First-principles data

formula & space group & system & theory & remark & result \\
\hline
Au$_2$InBi & No. 123 & -1.5% uniaxial strain along [100] & HSEsol & doubtful: the k-mesh, or the interpolation on it, may be too coarse & density of states within about 0.2 eV of the Fermi energy 0.413 states/eV per atom; mean carrier speed at the Fermi energy 9.762 10⁵ m/s; energy difference ΔE with respect to the unstrained lattice -1.205 meV/atom; longitudinal stress in uniaxial tension (+) or compression (−) 0.942 GPa \\
Sr$_3$Fe$_2$O$_4$Br$_2$ & No. 139 & on the lattice of Sr3Fe2O4Cl2 & PBEsol+DMFT & - & max. long-lived d moment (PM state) 3.810 μB; largest unscreened (instantaneous) d-shell local moment 3.847 μB \\
Co$_2$Pt$_2$Ni$_3$ & No. 8 & - & DFT (r2SCAN) & - & mean Pt-site bond distance (CN = 12) 2.587 Å \\
Ga$_2$TaPO$_8$ & No. 65 & at 6 GPa & B3LYP & - & computed bandgap energy 3.33 eV \\
TaIrCo$_4$ & No. 216 & - & DFT (LDA) & doubtful; without LO-TO splitting & highest Γ-point phonon frequency 409 cm⁻¹ \\
NaCdCl$_3$ & No. 148 & - & DFT-PBEsol & - & volume per atom 24.4 Å³ per atom \\
C2HCl5 & Pnma & +2.4% uniaxial strain along [001], other dimensions held & r²SCAN+D3(BJ) & - & average nearest-neighbor distance ⟨d$_{NN}$⟩ 1.573 Å; min. Cl–1NN distance 1.768 Å; d$_{max}$ from Cl to its first coordination shell 1.778 Å \\
NbPdSi & No. 62 & -1% biaxial strain in the (001) plane & DFT-PBEsol & - & density of states within about 0.4 eV of the Fermi energy 0.570 states/eV per atom; energy difference ΔE with respect to the unstrained lattice 3.200 meV/atom; mean in-plane stress (negative in compression) -3.474 GPa \\
La$_2$Cu$_2$Au$_3$ & No. 12 & at 2 GPa & SG4 & - & computed bandgap energy 0.00 eV \\
HfCuGa$_2$ & No. 63 & at 2 GPa & r²SCAN+D3(BJ) & - & density of states within about 0.2 eV of the Fermi energy 0.419 states/eV per atom \\
FeCuGa2 & P4/mmm & -2.4% uniaxial strain along [001] & DFT-PBEsol & - & volume per atom 12.4 Å³ per atom \\
Cd$_3$ZnS$_2$Te$_2$ & No. 156 & - & Stillinger-Weber (force field) & - & lowest optical phonon frequency at Γ (imaginary shown as negative) 44.00 cm⁻¹ \\